Calculated properties

* magnesium dichloride (Pnma, #62): vdW-DF-cx net moment 0.00 μB/atom
* ScMoB₄ (R-3m, #166): r2SCAN meta-GGA net moment 0.00 μB/atom